{"formula": "anatase TiO2 co-doped with 1 Er substituting for Ti and 1 interstitial H per 8 formula units", "case": "lowest-energy configuration found, zero stress", "xc": "r2SCAN+rVV10", "remark": "this method missed its lab check; these methods wrongly put other TiO2 phases below rutile", "total energy with respect to the rutile phase [meV per formula unit]": 9.8}
{"formula": "α-PbO2-type TiO2 with 1 Ba for Ti and 1 O vacancy in 12 formula units", "case": "lowest arrangement found, stress-free", "xc": "r2SCAN+rVV10", "remark": "this method missed its lab check; the rutile cell is probably only metastable; the rutile cell is partly reconstructed; the rutile cell can't hold a distortion that may lower it; the α-PbO2-type cell is probably only metastable; the α-PbO2-type cell is partly reconstructed; these methods wrongly put other TiO2 phases below rutile; the α-PbO2-type cell's phonons weren't tested", "total energy with respect to the rutile phase [meV per formula unit]": -96.8}
{"formula": "anatase TiO2 with 1 Ga for Ti and 1 Ta for Ti in 16 formula units", "case": "lowest arrangement found, stress-free", "xc": "DFT (PBEsol)", "remark": "the same calculation in r2SCAN+rVV10 missed its lab check; these methods wrongly put other TiO2 phases below rutile", "total energy with respect to the rutile phase [meV per formula unit]": -45.6}
{"formula": "anatase TiO2 with 2 Sc for Ti and 2 interstitial H in 8 formula units", "case": "lowest arrangement found, stress-free", "xc": "DFT (PBEsol)", "remark": "the same calculation in r2SCAN+rVV10 missed its lab check; these methods wrongly put other TiO2 phases below rutile", "total energy with respect to the rutile phase [meV per formula unit]": -4.6}
{"formula": "8-formula-unit anatase TiO2 cell containing 1 Ta_Ti and 1 N_O", "case": "lowest-energy configuration found, zero stress", "xc": "DFT (PBEsol)", "remark": "the same calculation in r2SCAN+rVV10 missed its lab check; these methods wrongly put other TiO2 phases below rutile", "total energy with respect to the rutile phase [meV per formula unit]": -69.0}